PBEsol predicts that the B-doped (112̄4)[11̄00] symmetric tilt GB in hcp Ru (1 solute atom per 0.65 nm²) (remark: the same calculation in r2SCAN missed its lab check) has an impurity segregation energy at the preferred site with respect to an interstitial position in bulk Ru (negative = exothermic) of -2.52 eV.